DFT results

formula & space group & system & functional & remark & most stable charge state (at the core, Fermi level at mid-gap) [e] & most stable charge state (in the bulk, Fermi level at mid-gap) [e] & transition level above the bulk valence band (+3/0, in the bulk) [eV] & transition level above the bulk valence band (0/-1, in the bulk) [eV] \\
\hline
Si & Fd-3m & interstitial As at the perfect screw dislocation, Burgers vector 1/2⟨110⟩, line along ⟨110⟩, core structure: glide set, reconstructed with a double period, one defect per 15.4 Å of line & HSE06 on r2SCAN geometries & not checked against measurements & -1 & 0.00 & 0.36 & 0.81 \\